Simulation summary

gaseous BiI⁻, doublet, anion of: bismuth monoiodide; ωB97X-D3(BJ) (remark: a ground state's spin is unsure); Hirshfeld partial charge on bismuth: -0.57 e; Hirshfeld partial charge on iodine: -0.43 e; Hirshfeld atomic spin population of bismuth: 0.94; Hirshfeld atomic spin population of iodine: 0.06
gaseous BiOCl⁺, doublet, cation of: chlorooxobismuth; ωB97X-D3(BJ); Hirshfeld partial charge on bismuth: 1.09 e; Hirshfeld partial charge on oxygen: -0.11 e; Hirshfeld partial charge on chlorine: 0.01 e; Hirshfeld atomic spin population of bismuth: -0.02; Hirshfeld atomic spin population of oxygen: 0.98; Hirshfeld atomic spin population of chlorine: 0.04
gaseous BiBr2⁺, singlet, cation of: bismuth dibromide; ωB97X-D3(BJ); Hirshfeld partial charge on bismuth: 0.90 e; partial charge per Br atom (Hirshfeld): 0.05 e
gaseous BiOF, name: fluorooxobismuth; ωB97X-D3(BJ); Hirshfeld partial charge on bismuth: 0.76 e; Hirshfeld partial charge on oxygen: -0.44 e; Hirshfeld partial charge on fluorine: -0.32 e
gaseous Bi(NMe2)3⁺, doublet, cation of: tris(dimethylamido)bismuth; ωB97X-D3(BJ); Hirshfeld partial charge on bismuth: 0.69 e; algebraically smallest sum of Hirshfeld atomic charges over one N(CH₃)₂ ligand: -0.04 e; maximum dimethylamido ligand charge (Hirshfeld): 0.37 e; Hirshfeld atomic spin population of bismuth: 0.00; minimum Hirshfeld spin population on a single dimethylamido ligand: 0.00; max Hirshfeld ρ_spin (one NMe2 ligand): 0.96
gaseous BiCl2⁻, triplet, anion of: bismuth dichloride; ωB97X-D3(BJ); Hirshfeld partial charge on bismuth: 0.05 e; partial charge per Cl atom (Hirshfeld): -0.52 e; Hirshfeld atomic spin population of bismuth: 1.81; Hirshfeld spin population ρ_spin of each Cl: 0.10
gaseous BiF5⁺, doublet, cation of: bismuth pentafluoride; ωB97X-D3(BJ); Hirshfeld partial charge on bismuth: 1.22 e; Hirshfeld q_min(F): -0.09 e; maximum F partial atomic charge (Hirshfeld): 0.15 e; Hirshfeld atomic spin population of bismuth: 0.01; lowest spin population on an individual fluorine atom from Hirshfeld analysis: 0.00; maximum Hirshfeld net spin (α − β) at any one fluorine centre: 0.99
gaseous Bi(OMe)2⁺, singlet, cation of: dimethoxobismuth; ωB97X-D3(BJ); Hirshfeld partial charge on bismuth: 1.08 e; Hirshfeld charge on each methoxy ligand: -0.04 e
gaseous Bi(vinyl)2⁺, singlet, cation of: divinylbismuth; ωB97X-D3(BJ); Hirshfeld partial charge on bismuth: 0.81 e; Hirshfeld charge on each vinyl ligand: 0.10 e
gaseous BiF, name: bismuth monofluoride; ωB97X-D3(BJ); Hirshfeld partial charge on bismuth: 0.31 e; Hirshfeld partial charge on fluorine: -0.31 e; Hirshfeld atomic spin population of bismuth: 1.90; Hirshfeld atomic spin population of fluorine: 0.10
gaseous Bi(OtBu)3⁻, doublet, anion of: tris(tert-butoxo)bismuth; ωB97X-D3(BJ); Hirshfeld partial charge on bismuth: 0.43 e; least positive Hirshfeld charge on one tert-butoxo ligand: -0.52 e; most positive Hirshfeld charge on one tert-butoxo ligand: -0.38 e; Hirshfeld atomic spin population of bismuth: 0.71; lowest Hirshfeld spin population on one tert-butoxo ligand: 0.07; highest Hirshfeld spin population on one tert-butoxo ligand: 0.11
gaseous BiS⁻, triplet, anion of: bismuth monosulfide; ωB97X-D3(BJ); Hirshfeld partial charge on bismuth: -0.37 e; Hirshfeld partial charge on sulfur: -0.63 e; Hirshfeld atomic spin population of bismuth: 1.56; Hirshfeld atomic spin population of sulfur: 0.44